rVV10 run on P2PbTe4 [R-3m] finished: shear modulus (Hill average) = 26.31 GPa, Young's modulus (Hill average) = 65.32 GPa, elastic constant C11 = 85.83 GPa, elastic constant C12 = 20.00 GPa, elastic constant C13 = 30.41 GPa, elastic constant C33 = 51.97 GPa
HSE06 run on Au8NiPt [P4/m] (remark: doubtful: the average over energy may be far from the value at the Fermi level itself, and can even change the other way) finished: density of states within about 0.4 eV of the Fermi level = 0.350 states/eV per atom